crystal & case & theory & Wiberg bond index (WBI) for the Si-O bond to the departing group & IAO atomic charge at the Si centre [e] & IAO charge on the leaving O [e] \\
\hline
reaction intermediate for Si–O bond cleavage by OH⁻ in the SiO$_2$ cluster model Si(OH)$_2$F-OSi(OH)$_3$ in aqueous solution & 2 further explicit waters, etchant at 1 mol/L, associative path; at this point: adduct & ωB97M-V/SMD//B3LYP-D4 & 0.56 & 1.91 & -1.05 \\